Simulation summary

[PW91] wüstite (FeO): magnetization M = 2.0 μ_B/atom
[r2SCAN meta-GGA] AuGa8Sb (C2), neutral Sb-on-Ga antisite (7-fold site), 30-atom cell: average DOS within approximately ±0.4 eV of the Fermi level = 0.366 states/eV per atom